Relaxed structures from a DFT study of the etch step (*N)2SiF2 + CHF3(g) → (*N)SiF3 + *N(CHF2) (CHF3 breaking the Si-N back bond; once the site has reacted with 1 HF; the site also has a dative bond to *NH2) on β-Si3N4(0001) with 6.0 NH2 and 6.0 NH per nm²

They can include metastable forms, forms that only their symmetry keeps from distorting, and reference structures, such as a clean host or a free molecule. Many lattices were held, and may come from another functional. Learned potentials proposed many of the starting structures, and made any amorphous part.

A slab (1 C, 5 F, 45 H, 68 N and 45 Si atoms), relaxed in r2SCAN+rVV10 with the first 60 atoms held:
164
Lattice="13.1581 0 0 -6.5791 11.3953 0 0 0 25" pbc="T T F"
H 10.907 0.976 6
H 6.859 1.361 6
H 1.971 1.461 6
H 4.328 4.775 6
H 0.28 5.159 6
H 8.55 5.26 6
H -2.251 8.573 6
H 6.859 8.958 6
H 1.971 9.058 6
H 4.546 1.866 6.36
H -0.657 2.727 6.36
H 9.269 3.005 6.359
H -2.033 5.664 6.36
H 5.922 6.525 6.36
H 2.689 6.803 6.359
H 4.546 9.463 6.36
H -0.657 10.323 6.36
H -3.89 10.602 6.359
N 8.772 0 7.197
Si 10.487 0.212 7.197
Si 7.731 1.379 7.197
Si 1.52 2.207 7.197
N -0.203 2.392 7.197
N 4.609 2.426 7.197
N 8.752 2.779 7.197
N 2.193 3.798 7.197
Si 3.908 4.011 7.197
Si 1.152 5.177 7.197
Si 8.099 6.006 7.197
N -1.97 6.225 7.197
N 6.376 6.191 7.197
N 2.173 6.577 7.197
N -4.386 7.597 7.197
Si -2.672 7.809 7.197
Si 7.731 8.975 7.197
Si 1.52 9.804 7.197
N -0.203 9.989 7.197
N 4.609 10.023 7.197
N -4.406 10.375 7.197
N 4.386 0 8.649
N 10.985 1.02 8.649
N 1.97 1.372 8.649
N 6.783 1.406 8.649
Si 5.059 1.591 8.649
Si -1.152 2.42 8.649
Si 9.251 3.586 8.649
N -2.193 3.799 8.649
N 4.406 4.818 8.649
N 0.203 5.205 8.649
N 8.549 5.171 8.649
Si -1.52 5.389 8.649
Si 5.427 6.218 8.649
Si 2.672 7.384 8.649
N 4.386 7.597 8.649
N -2.173 8.617 8.649
N 1.97 8.969 8.649
N 6.782 9.003 8.649
Si 5.059 9.188 8.649
Si -1.152 10.017 8.649
Si -3.908 11.183 8.649
N 8.754 0.018 10.119
Si 10.471 0.216 10.1
Si 7.725 1.412 10.109
N -0.222 2.401 10.109
N 4.608 2.421 10.085
N 8.758 2.809 10.102
Si 3.907 4.006 10.123
Si 1.162 5.184 10.131
Si 8.084 5.993 10.097
N -1.923 6.216 10.106
N 6.362 6.174 10.082
N 2.172 6.597 10.098
N 8.783 7.57 10.12
Si -2.66 7.794 10.097
Si 7.739 8.945 10.087
Si 1.506 9.822 10.089
N -0.213 9.989 10.083
N 4.619 10.036 10.088
N -4.343 10.303 10.054
Si 1.517 2.17 10.152
N 2.186 3.786 10.196
Si -3.828 11.169 11.439
N 1.954 1.264 11.519
Si -1.203 2.399 11.525
N 8.558 5.189 11.55
Si 5.416 6.241 11.537
Si 2.679 7.453 11.528
N -2.178 8.63 11.541
N 6.788 8.938 11.522
N 1.943 9.006 11.544
Si -1.135 10.006 11.545
N 4.427 -0.001 11.634
N 10.865 1.076 11.553
N 6.771 1.472 11.559
Si 5.046 1.622 11.561
Si 9.247 3.609 11.569
N 4.389 4.835 11.58
N 0.254 5.218 11.641
Si -1.486 5.398 11.578
N 4.39 7.627 11.608
Si 5.075 9.214 11.552
N -2.176 3.81 11.687
F 13.07 0.008 12.088
N -0.052 2.341 12.923
N 4.453 2.479 12.911
H 0.646 3.087 12.85
N -2.07 6.281 12.916
N 6.469 6.292 12.866
N 2.219 6.643 12.943
N -0.168 10.001 12.941
N 4.48 10.05 12.922
N -4.521 10.468 12.921
Si 10.415 0.239 13.013
Si 1.02 0.773 13.036
Si 7.679 1.399 13.03
N 8.721 2.761 12.961
Si 8.143 6.066 12.983
Si -2.675 7.874 13.011
Si 7.677 8.964 12.992
Si 1.524 9.822 13.02
Si 3.993 4.109 13.11
Si 1.141 5.363 13.15
N 8.715 0.031 13.171
N -4.37 7.668 13.15
H 3.871 1.87 13.484
H 9.48 2.732 13.641
H -2.526 5.656 13.586
H 2.991 6.612 13.608
H 6.098 6.91 13.588
H 4.033 9.412 13.581
H -0.507 10.7 13.606
N 2.287 4.11 13.688
H -3.801 10.449 13.651
H -0.594 2.53 13.77
F 2.194 1.342 14.044
H -0.77 5.994 14.309
F 0.218 0.276 14.433
N 10.86 1.169 14.413
N 6.645 1.313 14.4
N 4.701 4.995 14.397
H 5.702 5.116 14.398
N 8.68 5.251 14.409
N 0.033 5.396 14.449
N -2.262 8.786 14.409
N 6.689 8.863 14.391
N 2.09 9.032 14.445
H 5.898 1.988 14.503
H 8.362 4.3 14.541
H 6.069 9.648 14.545
H 1.777 8.094 14.649
H -1.293 9.01 14.582
H 11.753 0.915 14.824
C 2.147 3.725 15.029
H 10.144 1.145 15.129
H 7.22 8.68 15.235
H 7.063 1.063 15.284
H 1.208 3.236 15.286
H 4.34 4.835 15.324
H 8.607 5.788 15.264
H -2.744 8.515 15.256
H 2.099 9.612 15.274
H 0.425 5.495 15.373
F 3.183 2.959 15.489
F 2.226 4.848 15.927

A slab (1 C, 5 F, 45 H, 68 N and 45 Si atoms), relaxed in r2SCAN+rVV10 with the first 60 atoms held:
164
Lattice="13.1581 0 0 -6.5791 11.3953 0 0 0 25" pbc="T T F"
H 10.907 0.976 6
H 6.859 1.361 6
H 1.971 1.461 6
H 4.328 4.775 6
H 0.28 5.159 6
H 8.55 5.26 6
H -2.251 8.573 6
H 6.859 8.958 6
H 1.971 9.058 6
H 4.546 1.866 6.36
H -0.657 2.727 6.36
H 9.269 3.005 6.359
H -2.033 5.664 6.36
H 5.922 6.525 6.36
H 2.689 6.803 6.359
H 4.546 9.463 6.36
H -0.657 10.323 6.36
H -3.89 10.602 6.359
N 8.772 0 7.197
Si 10.487 0.212 7.197
Si 7.731 1.379 7.197
Si 1.52 2.207 7.197
N -0.203 2.392 7.197
N 4.609 2.426 7.197
N 8.752 2.779 7.197
N 2.193 3.798 7.197
Si 3.908 4.011 7.197
Si 1.152 5.177 7.197
Si 8.099 6.006 7.197
N -1.97 6.225 7.197
N 6.376 6.191 7.197
N 2.173 6.577 7.197
N -4.386 7.597 7.197
Si -2.672 7.809 7.197
Si 7.731 8.975 7.197
Si 1.52 9.804 7.197
N -0.203 9.989 7.197
N 4.609 10.023 7.197
N -4.406 10.375 7.197
N 4.386 0 8.649
N 10.985 1.02 8.649
N 1.97 1.372 8.649
N 6.783 1.406 8.649
Si 5.059 1.591 8.649
Si -1.152 2.42 8.649
Si 9.251 3.586 8.649
N -2.193 3.799 8.649
N 4.406 4.818 8.649
N 0.203 5.205 8.649
N 8.549 5.171 8.649
Si -1.52 5.389 8.649
Si 5.427 6.218 8.649
Si 2.672 7.384 8.649
N 4.386 7.597 8.649
N -2.173 8.617 8.649
N 1.97 8.969 8.649
N 6.782 9.003 8.649
Si 5.059 9.188 8.649
Si -1.152 10.017 8.649
Si -3.908 11.183 8.649
N 8.754 0.022 10.117
Si 10.473 0.216 10.1
Si 7.726 1.415 10.108
N -0.222 2.399 10.11
N 4.607 2.424 10.084
N 8.758 2.81 10.104
Si 3.901 4.008 10.122
Si 1.158 5.185 10.134
Si 8.089 5.991 10.097
N -1.925 6.214 10.106
N 6.362 6.174 10.091
N 2.17 6.595 10.095
N 8.782 7.568 10.103
Si -2.664 7.791 10.092
Si 7.737 8.94 10.088
Si 1.505 9.829 10.085
N -0.214 9.991 10.084
N 4.621 10.038 10.087
N -4.347 10.302 10.053
Si 1.516 2.165 10.153
N 2.182 3.784 10.2
Si -3.835 11.154 11.445
N 1.96 1.259 11.523
Si -1.201 2.397 11.529
N 8.568 5.191 11.547
Si 5.412 6.247 11.541
Si 2.681 7.465 11.51
N -2.185 8.627 11.534
N 6.788 8.929 11.522
N 1.945 9.016 11.536
Si -1.138 9.995 11.545
N 10.866 1.074 11.555
N 6.767 1.471 11.558
Si 5.042 1.608 11.55
Si 9.249 3.612 11.571
N 4.37 4.841 11.589
N 0.253 5.23 11.647
Si -1.489 5.401 11.582
N 4.386 7.632 11.593
Si 5.081 9.215 11.551
N -2.156 11.384 11.635
N -2.173 3.809 11.692
F 13.07 0.013 12.121
H 0.654 3.101 12.81
N -0.035 2.353 12.913
N 4.431 2.46 12.899
N -2.06 6.29 12.917
N 6.442 6.26 12.89
N 2.215 6.664 12.92
N -0.17 9.984 12.942
N 4.467 10.046 12.913
N -4.533 10.463 12.933
Si 10.418 0.236 13.014
Si 1.038 0.783 13.049
Si 7.68 1.397 13.027
N 8.719 2.763 12.964
Si 8.124 6.055 12.987
Si -2.699 7.869 12.999
Si 7.665 8.954 13.014
Si 1.525 9.822 13.016
Si 3.947 4.079 13.087
N -4.389 7.649 13.091
N 8.715 0.031 13.176
Si 1.116 5.415 13.163
H 3.817 1.837 13.425
H 9.486 2.713 13.634
H -2.466 5.666 13.616
H 4.065 9.411 13.599
H -0.516 10.67 13.614
N 2.249 4.136 13.685
H 5.898 6.116 13.738
H 2.901 6.775 13.658
H -3.81 10.43 13.659
H -0.538 2.564 13.776
F 2.263 1.327 14.047
N 10.857 1.166 14.412
N 6.635 1.311 14.39
N 8.643 5.264 14.425
H -0.71 6.209 14.407
N -2.322 8.786 14.401
F 0.25 0.328 14.458
H 5.843 1.936 14.453
N 4.751 4.775 14.46
N 0.059 5.563 14.48
N 2.073 9.022 14.454
N 6.835 8.988 14.501
H 8.393 4.297 14.575
H -1.367 9.01 14.634
H 5.674 4.425 14.682
H 1.636 8.142 14.695
H 6.309 8.157 14.731
H 6.302 9.821 14.706
H 11.772 0.964 14.803
C 2.186 3.686 15.009
H 10.163 1.095 15.146
H -2.896 8.609 15.214
H 7.038 1.088 15.289
H 2.961 2.977 15.289
H 4.223 4.962 15.3
H 8.615 5.813 15.273
H 2.095 9.636 15.259
F 0.983 3.161 15.377
H 0.39 5.415 15.419
F 2.344 4.767 15.949

A slab (1 C, 5 F, 45 H, 68 N and 45 Si atoms), relaxed in r2SCAN+rVV10 with the first 60 atoms held:
164
Lattice="13.1581 0 0 -6.5791 11.3953 0 0 0 25" pbc="T T F"
H 10.907 0.976 6
H 6.859 1.361 6
H 1.971 1.461 6
H 4.328 4.775 6
H 0.28 5.159 6
H 8.55 5.26 6
H -2.251 8.573 6
H 6.859 8.958 6
H 1.971 9.058 6
H 4.546 1.866 6.36
H -0.657 2.727 6.36
H 9.268 3.005 6.359
H -2.033 5.664 6.36
H 5.922 6.525 6.36
H 2.69 6.803 6.359
H 4.546 9.463 6.36
H -0.657 10.323 6.36
H -3.89 10.602 6.359
N 8.772 0 7.197
Si 10.487 0.212 7.197
Si 7.731 1.378 7.197
Si 1.52 2.207 7.197
N -0.203 2.392 7.197
N 4.609 2.426 7.197
N 8.752 2.779 7.197
N 2.193 3.798 7.197
Si 3.908 4.011 7.197
Si 1.152 5.177 7.197
Si 8.099 6.006 7.197
N -1.97 6.225 7.197
N 6.376 6.19 7.197
N 2.173 6.577 7.197
N -4.386 7.597 7.197
Si -2.672 7.809 7.197
Si 7.731 8.975 7.197
Si 1.52 9.804 7.197
N -0.203 9.989 7.197
N 4.609 10.023 7.197
N -4.406 10.375 7.197
N 4.386 0 8.649
N 10.985 1.02 8.649
N 1.97 1.372 8.649
N 6.782 1.406 8.649
Si 5.059 1.591 8.649
Si -1.152 2.42 8.649
Si 9.251 3.586 8.649
N -2.193 3.798 8.649
N 4.406 4.818 8.649
N 0.203 5.205 8.649
N 8.549 5.171 8.649
Si -1.52 5.39 8.649
Si 5.427 6.218 8.649
Si 2.672 7.384 8.649
N 4.386 7.597 8.649
N -2.173 8.617 8.649
N 1.97 8.969 8.649
N 6.782 9.003 8.649
Si 5.059 9.188 8.649
Si -1.152 10.017 8.649
Si -3.908 11.183 8.649
N 8.753 0.021 10.12
Si 10.472 0.217 10.101
Si 7.724 1.415 10.111
N -0.222 2.402 10.109
N 4.609 2.422 10.086
N 8.76 2.81 10.104
Si 3.905 4.005 10.123
Si 1.162 5.183 10.13
Si 8.083 5.989 10.1
N -1.927 6.215 10.107
N 6.358 6.165 10.088
N 2.174 6.595 10.095
N 8.781 7.567 10.12
Si -2.663 7.793 10.096
Si 7.74 8.943 10.086
Si 1.507 9.826 10.087
N -0.213 9.988 10.083
N 4.621 10.037 10.088
N -4.342 10.299 10.051
Si 1.516 2.167 10.153
N 2.185 3.784 10.196
Si -3.826 11.164 11.436
N 1.957 1.258 11.516
Si -1.196 2.398 11.529
Si 5.412 6.234 11.543
Si 2.687 7.459 11.516
N -2.182 8.629 11.541
N 6.79 8.932 11.522
N 1.95 9.011 11.539
Si -1.135 10.002 11.544
N 10.869 1.075 11.555
N 6.768 1.475 11.562
Si 5.042 1.619 11.563
Si 9.252 3.608 11.573
N 4.373 4.834 11.589
N 0.256 5.227 11.637
N 8.555 5.185 11.555
Si -1.483 5.402 11.581
N 4.396 7.628 11.604
Si 5.08 9.215 11.55
N -2.15 11.39 11.632
N -2.17 3.811 11.695
F 6.499 11.394 12.094
N -0.05 2.327 12.921
N 4.424 2.466 12.91
H 0.659 3.07 12.898
N -2.051 6.288 12.921
N 6.46 6.286 12.885
N 2.226 6.66 12.927
N -0.166 9.995 12.939
N 4.481 10.046 12.922
N -4.512 10.458 12.917
Si 10.419 0.237 13.015
Si 1.031 0.77 13.042
Si 7.682 1.396 13.03
N 8.726 2.757 12.962
Si 8.143 6.059 12.991
Si -2.677 7.871 13.011
Si 7.682 8.963 12.989
Si 1.527 9.819 13.019
Si 3.931 4.086 13.1
Si 1.141 5.399 13.145
N 8.719 0.029 13.173
N -4.373 7.662 13.152
H 3.824 1.851 13.459
H 9.482 2.728 13.644
H -2.446 5.67 13.632
H 2.972 6.658 13.62
H 6.119 6.961 13.573
H 4.035 9.406 13.581
H -3.793 10.441 13.646
H -0.503 10.695 13.603
N 2.204 4.075 13.667
H -0.585 2.466 13.781
F 2.226 1.319 14.038
H 5.612 5.201 14.274
F 0.235 0.266 14.435
N 10.87 1.16 14.418
N 6.64 1.313 14.394
N 4.636 4.968 14.404
N 8.68 5.244 14.418
H -0.526 6.403 14.372
N -2.266 8.782 14.411
N 6.688 8.859 14.385
N 2.083 9.025 14.449
H 5.875 1.972 14.472
H 8.344 4.298 14.547
N 0.193 5.71 14.54
H 6.07 9.647 14.536
H -1.303 9.026 14.587
H 1.733 8.103 14.671
H 11.764 0.906 14.827
H 10.157 1.134 15.136
C 2.105 3.849 15.068
H -0.215 4.943 15.057
H 7.218 8.68 15.23
H 7.047 1.08 15.288
H 4.487 4.577 15.322
H 8.579 5.784 15.269
H -2.753 8.523 15.258
H 2.094 9.618 15.268
F 0.926 3.193 15.404
F 3.108 3.037 15.548
H 2.119 4.751 15.689
